Au [Fm-3m], V on Au's site at the 1/2⟨110⟩ 60° dislocation, Burgers vector 1/2⟨110⟩, line along ⟨110⟩, glide plane (111), one defect per 8.7 Å of line / GGA-PBEsol / d$_{NN}$(V) at the dislocation core: 2.78 Å / Löwdin charge on V at the dislocation core: 0.22 e / m$_{Hirshfeld}$(V) at the dislocation core: 2.15 μ_B / distance of the lowest-energy site from the dislocation core centre: 5.5 Å / excess Voronoi volume of its most stable site in the clean dislocation core: -0.7 %